Formula	Case	Functional	Remark	Result
amorphous 5:1:3 indium-gallium-zinc oxide	metal atom (of those within 4 Å) whose 1s level changes most at interstitial H (charge +1)	r2SCAN	such values missed their lab check; a learned potential made the glass; some sites aren't minima in HSE06; some sites include a lasting rearrangement of the glass	size of the quadrupole coupling C_Q of ⁶⁷Zn (mean over 8 sites where that is Zn) 25.2 MHz; size of the quadrupole coupling C_Q of ⁶⁷Zn (lowest of 8 sites where that is Zn) 17.0 MHz; size of the quadrupole coupling C_Q of ⁶⁷Zn (highest of 8 sites where that is Zn) 46.2 MHz; scatter (1σ) of the size of the quadrupole coupling C_Q of ⁶⁷Zn (over 8 sites where that is Zn) 10.9 MHz
amorphous 1:2:1 indium-gallium-zinc oxide	metal with a share of the trapped electrons at an O vacancy (charge 0)	LAK on r²SCAN geometries	such values missed their lab check; a learned potential made the glass; some sites include a lasting rearrangement of the glass	size of the quadrupole coupling C_Q of ⁶⁷Zn (mean over 5 sites where that is Zn) 17.5 MHz; size of the quadrupole coupling C_Q of ⁶⁷Zn (lowest of 5 sites where that is Zn) 9.4 MHz; size of the quadrupole coupling C_Q of ⁶⁷Zn (highest of 5 sites where that is Zn) 28.8 MHz; scatter (1σ) of the size of the quadrupole coupling C_Q of ⁶⁷Zn (over 5 sites where that is Zn) 7.5 MHz; size of the quadrupole coupling C_Q of ⁷¹Ga (mean over 38 sites where that is Ga) 20.0 MHz; size of the quadrupole coupling C_Q of ⁷¹Ga (lowest of 38 sites where that is Ga) 6.7 MHz
Ga-Zn-O in the amorphous phase (Ga:Zn at. ratio 1:1)	metal with a share of the trapped electrons at an O vacancy (charge 0)	LAK on r²SCAN geometries	such values missed their lab check; a learned potential made the glass; some sites include a lasting rearrangement of the glass	size of the quadrupole coupling C_Q of ⁶⁷Zn (mean over 21 sites where that is Zn) 26.8 MHz; size of the quadrupole coupling C_Q of ⁶⁷Zn (lowest of 21 sites where that is Zn) 14.8 MHz; size of the quadrupole coupling C_Q of ⁶⁷Zn (highest of 21 sites where that is Zn) 53.3 MHz; scatter (1σ) of the size of the quadrupole coupling C_Q of ⁶⁷Zn (over 21 sites where that is Zn) 10.0 MHz; size of the quadrupole coupling C_Q of ⁶⁷Zn (mean over the 5 sites where it's bonded to 2 O) 41.0 MHz; size of the quadrupole coupling C_Q of ⁶⁷Zn (mean over the 16 sites where it's bonded to 3 O) 22.4 MHz
amorphous 1:3:6 indium-gallium-zinc oxide	metal atom (of those within 4 Å) whose 1s level changes most at interstitial H (charge +1)	HSE06 on r²SCAN geometries	such values missed their lab check; a learned potential made the glass; some sites aren't minima in HSE06; some sites include a lasting rearrangement of the glass	size of the quadrupole coupling C_Q of ⁶⁷Zn (mean over 22 sites where that is Zn) 30.6 MHz; size of the quadrupole coupling C_Q of ⁶⁷Zn (lowest of 22 sites where that is Zn) 2.8 MHz; size of the quadrupole coupling C_Q of ⁶⁷Zn (highest of 22 sites where that is Zn) 55.6 MHz; scatter (1σ) of the size of the quadrupole coupling C_Q of ⁶⁷Zn (over 22 sites where that is Zn) 14.4 MHz; size of the quadrupole coupling C_Q of ⁶⁷Zn (mean over the 4 sites where it's bonded to 3 O) 54.5 MHz; size of the quadrupole coupling C_Q of ⁶⁷Zn (mean over the 15 sites where it's bonded to 4 O) 27.2 MHz
In-Zn-O in the amorphous phase (In:Zn at. ratio 1:5)	nearest metal to an H on metal at an O vacancy holding one H (charge +1)	LAK on r²SCAN geometries	such values missed their lab check; a learned potential made the glass; some sites include a lasting rearrangement of the glass	size of the quadrupole coupling C_Q of ⁶⁷Zn (mean over 18 sites where that is Zn) 16.3 MHz; size of the quadrupole coupling C_Q of ⁶⁷Zn (lowest of 18 sites where that is Zn) 7.5 MHz; size of the quadrupole coupling C_Q of ⁶⁷Zn (highest of 18 sites where that is Zn) 26.1 MHz; scatter (1σ) of the size of the quadrupole coupling C_Q of ⁶⁷Zn (over 18 sites where that is Zn) 5.0 MHz
In-Zn-O in the amorphous phase (In:Zn at. ratio 1:1)	nearest metal to an H on metal at interstitial H (charge -1)	r2SCAN	such values missed their lab check; a learned potential made the glass; some sites may ionize in a larger cell; some sites include a lasting rearrangement of the glass; most sites probably have a lower form	size of the quadrupole coupling C_Q of ⁶⁷Zn (mean over 18 sites where that is Zn) 16.8 MHz; size of the quadrupole coupling C_Q of ⁶⁷Zn (lowest of 18 sites where that is Zn) 8.6 MHz; size of the quadrupole coupling C_Q of ⁶⁷Zn (highest of 18 sites where that is Zn) 34.5 MHz; scatter (1σ) of the size of the quadrupole coupling C_Q of ⁶⁷Zn (over 18 sites where that is Zn) 6.1 MHz; size of the quadrupole coupling C_Q of ⁶⁷Zn (mean over the 14 sites where it's bonded to 3 O and 1 H) 17.3 MHz; size of the quadrupole coupling C_Q of ⁶⁷Zn (mean over the 4 sites where it's bonded to 4 O and 1 H) 15.2 MHz